First-principles data

compound; space group; method; formation enthalpy [eV/atom]
MoCrBe₄; P3̄m1; r2SCAN meta-GGA; -0.27